{"formula": "tetragonal PdO", "sg": "P42/mmc", "case": "r2SCAN structure", "xc": "PBEsol + Boltzmann transport with a constant mean free path", "remark": "the same calculation in r2SCAN missed its lab check; it has a gap, or nearly one, in some functional, so may be no metal; the mean Hall coefficient's sign depends on the scattering that is assumed", "normal Hall coefficient at 295 K (low field along a, negative for n-type conduction) [×10⁻¹⁰ m³/C]": -4.06, "low-field ordinary Hall coefficient RH at 295 K for B ∥ c [×10⁻¹⁰ m³/C]": 12.4, "ordinary Hall coefficient R0 in the weak-field limit at 295 K, averaged over directions (negative for electron-like carriers) [×10⁻¹⁰ m³/C]": 1.42}